Formula & Space group & Case & Theory & V/N [A^3/atom] \\
\hline
Hf4CoCu & C2/m & -1.5% uniaxial strain along [010] & PBE & 18.2 \\